Calculated properties

r²SCAN predicts that Ra3P6O6N8 in P-3 has a main component Vzz of the EFG tensor at P of 4.28 ×10²¹ V/m², an electric field gradient asymmetry η at the phosphorus nucleus of 0.25, a main component Vzz of the EFG tensor at O of 8.63 ×10²¹ V/m², an electric field gradient asymmetry η at the oxygen nucleus of 0.08, a magnitude of CQ(O) of 5.34 MHz and a highest NQR transition frequency for O of 1.60 MHz. r²SCAN gives dibarium silicide in Fm-3m a rate of change of the band gap with pressure of -36.3 meV/GPa, a calculated band gap volume deformation potential of 0.82 eV, a calculated logarithmic volume derivative of the minimum direct bandgap of 0.82 eV and a bulk modulus B of 22.5 GPa.